Simulation summary

Q: What does HSE give for In2SbP (P-4m2, #115)?
A: The computed E_g (direct) is 0.39 eV, the computed band gap with SOC is 0.20 eV and the computed min. direct gap (incl. SOC) is 0.20 eV.